NbC₂ in P6/mmm
functional: GW (G₀W₀@PBE)
computed E_gap: 0.00 eV

Ga₂PSb in P3m1
functional: HISS
volume per atom: 24.0 Å³/atom

WV₃O₈ in P2/m
functional: PET-OMat-S (machine-learned potential)
remark: doubtful: it relaxed to a cell whose proportions differ from the given one's by over 8%
bulk modulus: 194 GPa

CoLi₇ in Fm3̄m
functional: HSE06
remark: not the ground state; doubtful
Hill-averaged shear modulus G_H: 9.74 GPa
modulus of elasticity (Hill average): 24.77 GPa
elastic stiffness coefficient c11: 24.56 GPa
elastic stiffness coefficient c12: 14.87 GPa
elastic stiffness coefficient c44: 15.48 GPa
Poisson's ratio ν_H in the Hill approximation: 0.272